{"formula": "YCuAl", "sg": "C2/m, monoclinic", "xc": "GGA-PBEsol", "lowest optical phonon at the zone centre (negative if imaginary) [cm⁻¹]": 104.9, "electron-phonon coupling constant λ": 0.467, "electrons' mean free path at 300 K [nm]": 4.365}